{"formula": "RbAuI2Br2", "sg": "P21/c", "xc": "r2SCAN+rVV10 shifted to the HSE06 gap", "nb(589 nm)": 2.37, "refractive index n for 589 nm light polarised at 4° to the c axis": 1.75, "RI at 589 nm (almost normal to the bc plane)": 3.63}